{"compound": "F-terminated bixbyite In2O3(111) (3.4 F nm⁻²)", "system": "ligand transfer F* + SiHCl(CH3)2 → H* + SiFCl(CH3)2, which hands H to a top In atom (originally bonded to 3 O and 3 F), 1.78 nm² cell", "method": "r²SCAN+rVV10", "remark": "the reagent may bind far more strongly at the surface's O", "ΔE_ZPE for the barrier measured from the adsorbed state [eV]": -0.03, "zero-point vibrational energy correction to the adsorption energy before reaction [eV]": 0.03}
{"compound": "amorphous In-Ga oxide (In:Ga = 1:5)", "system": "O atom (bonded to 2 In and 1 Ga at 1.85 to 2.21 Å), defect-free, quenched sample 5", "method": "r2SCAN meta-GGA", "remark": "such values missed their lab check; a learned potential made the glass", "¹⁷O quadrupolar coupling constant C_Q [MHz]": 5.74, "electric-field-gradient (EFG) asymmetry η": 0.40}
{"compound": "shorted Rh(110)/t-ZrO2(100) (P42/nmc)/Rh(110) capacitor", "system": "8 cation planes thick, clamped to the polar phase's lattice, pseudocubic indices, fourfold axis in the plane along the polar phase's long axis, fcc Rh strained to fit the film, abrupt single-domain model", "method": "LDA on r²SCAN+rVV10 geometries", "remark": "not checked against measurements", "electric field across the film thickness (magnitude) [MV/cm]": 0.0}
{"compound": "rhombohedral Sb2Te3", "space_group": "R-3m", "system": "Ba on Sb's site", "method": "r²SCAN+rVV10 with HSE06 band edges", "remark": "this method missed its lab check", "highest stable charge state [e]": 0.00, "lowest charge state that is stable [e]": -1}
{"compound": "alpha-quartz GeO2", "space_group": "P3121", "system": "Y on Ge's site, net spin 2 μB at charge +1 and 1 μB at charge 0", "method": "DD-r²SCAN", "remark": "it has rearranged away from the named sites; the same atoms are lower as another defect; the spin is unsure", "(+/0) CTL above the VBM [eV]": 2.51, "(+/0) CTL below the CBM [eV]": 5.32}
{"compound": "amorphous Ga-Zn oxide (Ga:Zn = 5:1)", "system": "Ga atom (neighbours O at 1.89, 1.95, 1.95, 1.99 and 2.02 Å; nearest metal Ga at 2.92 Å; 1.82 Å from the defect) at an O vacancy (charge +2; the missing O was bonded to 3 Ga; nearest metals Ga at 1.8 Å, Ga at 1.9 Å, Ga at 2.6 Å, Ga at 3.2 Å and Ga at 3.3 Å)", "method": "LAK on r²SCAN geometries", "remark": "such values missed their lab check; a learned potential made the glass; includes a lasting rearrangement of the glass", "⁷¹Ga quadrupolar coupling constant C_Q [MHz]": 29.5, "electric-field-gradient (EFG) asymmetry η": 0.58}
{"compound": "tetragonal BaTiO3(001) thin film (space group P4mm) with platinum (001) top and bottom electrodes shorted together", "system": "17 cation planes thick, ending in TiO2, fcc Pt strained to fit the film, abrupt single-domain model, with Sn in place of all the outermost cations at its top interface, polarized toward the top interface, reached by spontaneous reversal from the opposite polarity, planes counted from the interface that the polarization points away from", "method": "r²SCAN+rVV10", "remark": "not checked against measurements", "Fermi-level density of states of cation layer 1 [per eV per cation]": 0.11, "Fermi-level density of states of cation layer 2 [per eV per cation]": 0.0077, "Fermi-level density of states of cation layer 3 [per eV per cation]": 0.0047, "Fermi-level density of states of cation layer 4 [per eV per cation]": 0.00013, "Fermi-level density of states of cation layer 5 [per eV per cation]": 0.00013, "Fermi-level density of states of cation layer 6 [per eV per cation]": 2.4e-06}
{"compound": "bare monoclinic HfO2(001)", "system": "ordered monolayer of the sulfonic acid C6H6O3S (R-SO3H → RSO3* + H*, R = phenyl, H* on a surface anion), 3.79 molecules per nm², 2 per cell", "method": "rev-vdW-DF2", "remark": "this kind of calculation missed its lab check", "SAM thickness (uncoated surface's top atom to molecules' top atom, H atoms excluded) [Å]": 5.0}
{"compound": "amorphous indium gallium zinc oxide with an atomic ratio of In:Ga:Zn = 1:3:6", "system": "O atom (bonded to 1 Ga and 3 Zn; 2.76 Å from the defect) at an O vacancy holding two H (charge 0; as two H on metals; the missing O was bonded to 1 Ga and 3 Zn; nearest metals Ga at 1.6 Å, Zn at 2.1 Å, Zn at 2.2 Å, Zn at 2.7 Å and Zn at 3.4 Å)", "method": "r2SCAN meta-GGA", "remark": "such values missed their lab check; a learned potential made the glass", "¹⁷O quadrupolar coupling constant C_Q [MHz]": 2.64, "electric-field-gradient (EFG) asymmetry η": 0.83}
{"compound": "reaction CoCp2(g) + 2 SiH4(g) → CoSi2(s) + 5 C2H2(g) + 4 H2(g)", "method": "RPBE//rev-vdW-DF2", "remark": "this method missed its lab check, putting depositions too far uphill", "E_elec(products) − E_elec(reactants) [eV]": 7.87, "free energy of reaction, ΔG_r, at 200 °C and a partial pressure of 1 bar for each gas [eV]": 3.23, "free energy of reaction, ΔG_r, at 300 °C and a partial pressure of 1 bar for each gas [eV]": 2.37, "free energy of reaction, ΔG_r, at 400 °C and a partial pressure of 1 bar for each gas [eV]": 1.50}
{"compound": "α-cristobalite SiO2(101) at 4.9 single silanols nm⁻² after addition of HF (2.5 nm⁻²)", "system": "one impact of a neutral 25 eV Ar atom, incident along the normal, on a line that passes 1.30 Å from O 1.1 Å below the top and 0.26 Å from Si 2.1 Å below the top, slab at 0 K, at the moment of the greatest force on the projectile", "method": "r²SCAN molecular dynamics", "remark": "one trajectory, not a mean", "force experienced by the projectile [eV/Å]": 30.1, "nearest-neighbour projectile–Si separation d_NN [Å]": 1.64, "instantaneous penetration depth of the projectile from the topmost host atom (negative above it) [Å]": 0.69, "projectile kinetic energy [eV]": 3.45}
{"compound": "atomic N adsorbed on bare tetragonal SrTiO3(001), TiO2-ended", "system": "coverage 0.83 per nm²", "method": "rev-vdW-DF2//r²SCAN+rVV10", "remark": "not checked against measurements; the real surface's reconstruction is left out; a bond of the surface opens", "adsorbate binding energy E_b (more negative = stronger binding) [eV]": -2.81, "adsorption energy using one-half the total energy of free N2 as the zero [eV]": 2.35}
{"compound": "Ti2AlN", "space_group": "P63/mmc", "system": "Ga migration by the vacancy mechanism, on Al's site, paired with a vacancy of Al", "method": "r2SCAN meta-GGA", "magnetic moment of Ga at the transition state [μ_B]": 0, "relaxation volume ΔV_rel at the transition state [Å^3]": 1.4, "d_min(Ga-Ti) at the TS [Å]": 2.80, "d_min(Ga-Al) at the TS [Å]": 2.96}
{"compound": "silicon nitride wet-etch step in which aqueous F⁻ with NH4⁺ breaks the Si-N bond of the model cluster SiH(OH)2-NHSiH3", "system": "3 further explicit waters, etchant at 1 mol/L, its parts already together, associative path", "method": "PBE0-D3(BJ)/SMD//B3LYP-D4", "remark": "this method missed its lab check; ωB97M-V's Si-N barriers are far below those from measured etch rates", "Gibbs energy of activation at 25 °C taken as the largest increase from the reactants or any preceding minimum [kJ/mol]": 50.2, "decadic logarithm of the Eyring–Polanyi rate per bond in s⁻¹ at 25 °C with the pre-formed etchant complex at 1 mol dm⁻³": 4.0}
{"compound": "an extra F atom in amorphous Mo2C", "system": "in one cell, at the highest saddle of the easiest endless path, with nearby atoms Mo 2.04, Mo 2.06, Mo 2.24, Mo 2.36, Mo 2.49 Å away, without zero-point energy", "method": "PBEsol on rescaled r²SCAN geometries", "remark": "not checked against measurements; a site's energy may be too low, if the glass itself settled; a most stable site has a host atom moved to another place, and a lower one may have been missed; an unconverged hop may be higher; for H in metallic glasses such barriers are mostly above the measured ones; a learned potential made the glass", "activation energy of the diffusion coefficient [eV]": 1.99}
{"compound": "amorphous In-Ga-Zn oxide (In:Ga:Zn = 4:1:1)", "system": "O atom (bonded to 1 In, 1 Ga and 1 Zn; 2.65 Å from the defect) at an O vacancy (charge 0; the missing O was bonded to 2 In, 1 Ga and 1 Zn; nearest metals Zn at 1.7 Å, Ga at 2.0 Å, In at 2.4 Å, In at 2.6 Å and Ga at 3.2 Å)", "method": "LAK on r²SCAN geometries", "remark": "such values missed their lab check; a learned potential made the glass", "¹⁷O quadrupolar coupling constant C_Q [MHz]": 5.22}